| Crystal | Space group | Method | Volume [Å³/atom] |
|---|---|---|---|
| Li3Ga | Fm-3m | DFT-PBEsol | 16 |